{"compound": "moncheite (PtTe2)", "method": "r2SCAN+rVV10", "EFG Vzz (Te) [×10²¹ V/m²]": -1.68, "EFG asymmetry (Te)": 0.00}
{"compound": "K2Sn2Ge2O7", "space_group": "P-3m1", "method": "r2SCAN", "mean Bader atomic volume of potassium [Å^3]": 19.3, "mean Bader atomic volume of tin [Å^3]": 26.1, "mean Bader atomic volume of germanium [Å^3]": 8.0, "mean Bader atomic volume of oxygen [Å^3]": 16.3}
{"compound": "TiSnSe3", "space_group": "Pnma", "method": "r2SCAN+rVV10", "centre of gravity of the occupied Se 4p states with respect to the top of the valence band [eV]": -2.96}
{"compound": "Li2CeN2", "space_group": "P-3m1", "method": "r2SCAN", "n-type DOS effective mass [m_0]": 15, "effective density of states in the conduction band at 300 K [cm⁻³]": 1.4e+21, "ΔE to next CB [eV]": 0.28, "hole eff. mass [m_0]": 1.1, "density-of-states mass md* for holes [m_0]": 1.7, "NV (300 K) [cm⁻³]": 5.4e+19}
{"compound": "AgSbOS", "space_group": "Pbcm", "method": "r2SCAN", "number of 2p electrons per oxygen atom in filled states": 5.0, "centre of gravity of the occupied O 2p states with respect to the top of the valence band [eV]": -4.71, "number of 3p electrons per sulfur atom in filled states": 4.8, "centre of gravity of the occupied S 3p states with respect to the top of the valence band [eV]": -2.60}
{"compound": "Li2BaPa2O7", "space_group": "I4/mmm", "method": "r2SCAN", "formation energy [eV/atom]": -3.31}
{"compound": "MgCrSiO5", "space_group": "C2/c", "method": "r2SCAN+U", "mh* (∥ c) [m_0]": 0.75, "hole effective mass perpendicular to the bc plane [m_0]": 12, "b-axis hole effective mass [m_0]": 20}
{"compound": "Ta6V7", "space_group": "R-3m", "method": "r2SCAN", "number of 5d electrons per tantalum atom in filled states": 4.0, "occupied Ta 5d band center relative to the Fermi level [eV]": -1.70, "number of 3d electrons per vanadium atom in filled states": 4.0, "occupied V 3d band center relative to the Fermi level [eV]": -1.32}
{"compound": "Mg3Pd12Cu", "space_group": "P4/mmm", "method": "r2SCAN", "ρλ along the worst axis [×10⁻¹⁶ Ω m²]": 10.3}
{"compound": "NaHgNpCl6", "space_group": "P312", "method": "r2SCAN+rVV10", "effective mass of conduction electrons within the a–b plane [m_0]": 1.7, "effective mass of electrons along the crystallographic c axis [m_0]": 0.82}
{"compound": "Sr2Pd6PTe", "space_group": "Pmmn", "method": "r2SCAN", "first-neighbor distance r(Pd–P) [Å]": 2.30, "first-neighbor distance r(Pd–Te) [Å]": 2.61, "first-neighbor distance r(Sr–Pd) [Å]": 3.12}
{"compound": "Ta2CSe2", "space_group": "R-3m", "method": "r2SCAN+rVV10", "electronic DOS at the Fermi energy [per eV per atom]": 0.18}
{"compound": "Ag2ZnAuCl6", "space_group": "P1", "method": "r2SCAN+rVV10 shifted to the HSE06 gap", "n at 589 nm along the indicatrix axis 13° from the crystallographic c axis": 1.60, "principal refractive index at 589 nm (47° from a)": 1.94, "refractive index at 589 nm in a direction 35° from the b axis": 2.20}
{"compound": "Ta2Rh3", "space_group": "Fdd2", "method": "r2SCAN", "formation energy [eV/atom]": -0.52}
{"compound": "MoMnCo", "space_group": "Imma", "method": "r2SCAN", "electronic DOS at the Fermi energy [per eV per atom]": 0.58}
{"compound": "chalcopyrite LiInTe2", "measured": "band gap = 1.5 eV (tetragonal, direct)", "method": "GW (G₀W₀@r2SCAN)", "calculated VBM–CBM gap [eV]": 2.74}
{"compound": "NbV2Se2S4", "space_group": "P3m1", "method": "r2SCAN+rVV10", "electronic DOS at the Fermi energy [per eV per atom]": 0.18}
{"compound": "In5Ga2Sn5", "space_group": "C2/m", "method": "r2SCAN", "real part ε1 of the complex permittivity for 633 nm light": -41, "Im(ε) at 633 nm": 22}
{"compound": "MnFe", "space_group": "Pmma", "method": "r2SCAN", "largest on-site spin moment (sphere-integrated) [μ_B]": 3.62}
{"compound": "Sc5NiGa2", "space_group": "Pbam", "method": "r2SCAN", "CIELAB lightness L*": 74, "a* coordinate in CIELAB color space": 5, "yellowness (b*)": 2, "CIELAB chroma": 5}
{"compound": "Tl3Sc2US6", "space_group": "C2/m", "method": "r2SCAN", "net spin moment [μ_B/atom]": 0.00}
{"compound": "Ba6PdAg", "space_group": "P-31c", "method": "r2SCAN", "mean atomic volume [A^3/atom]": 53.6}
{"compound": "Tb3In5S12", "space_group": "P2_1/m", "method": "r2SCAN", "conduction-band effective mass [m_0]": 0.85}
{"compound": "Y3Zn3Ga2", "space_group": "Cmcm", "method": "r2SCAN", "plasma frequency ωp [eV]": 2.68, "vF,rms [×10⁵ m/s]": 3.83, "λ × ρ0 [×10⁻¹⁶ Ω m²]": 28.3, "lowest plasma frequency ωp [eV]": 2.09, "largest principal value of ωp [eV]": 3.20, "figure of merit ρλ along the optimal transport axis [×10⁻¹⁶ Ω m²]": 20.0}
{"compound": "BaCaAu2In2", "space_group": "P-3m1", "method": "r2SCAN", "shear elastic modulus [GPa]": 15.9, "tensile modulus [GPa]": 42.9, "Poisson coefficient": 0.35, "density ρ [g/cm³]": 8.05, "modulus of hydrostatic compression [GPa]": 45.0, "universal anisotropy index (5G_V/GR + KV/KR − 6)": 0.99}
{"compound": "NbGeSb", "space_group": "P4/nmm", "method": "r2SCAN", "small-sphere absorption in water over the 400–700 nm range [μm²/μm³]": 5.6, "small-sphere absorption in water over the 700–1350 nm range [μm²/μm³]": 2.6}
{"compound": "EuMgNiH4", "space_group": "P2_13", "method": "HSE06", "calculated VBM–CBM gap [eV]": 2.08}
{"compound": "Zr4Au2In5", "space_group": "P2/m", "method": "r2SCAN", "density of states at the Fermi energy including spin-orbit interaction [per eV per atom]": 0.50}
{"compound": "Cs2AuCl5", "space_group": "I4mm", "method": "HSE06", "calculated VBM–CBM gap [eV]": 1.71}
{"compound": "kurnakovite (MgB3O3(OH)5·5H2O)", "method": "r2SCAN+rVV10", "n-type DOS effective mass [m_0]": 0.55, "effective density of states in the conduction band at 300 K [cm⁻³]": 1e+19, "ΔE to next CB [eV]": 1.54, "hole eff. mass [m_0]": 13, "density-of-states mass md* for holes [m_0]": 12, "NV (300 K) [cm⁻³]": 1e+21}
{"compound": "Ca2EuV2O8", "space_group": "R-3m", "method": "r2SCAN", "calculated smallest direct gap [eV]": 0.16}
{"compound": "Au7Zn3Ga", "space_group": "C2/m", "method": "r2SCAN", "formation energy [eV/atom]": -0.10}